Computed values

r2SCAN+rVV10 and r2SCAN predicts that AgNO2 (Imm2, #44) has a wavenumber of the most intense infrared band of 1240 cm⁻¹, an intensity of the strongest IR band of 1487 km/mol, a total IR intensity of 1705 km/mol and a frequency of the highest polar LO mode of 1350 cm⁻¹.
DFT-r2SCAN gives CaGaSbO5 (C2/c) a wavenumber of the most intense infrared band of 710 cm⁻¹, an intensity of the strongest IR band of 852 km/mol, a total IR intensity of 5374 km/mol and a frequency of the highest polar LO mode of 815 cm⁻¹.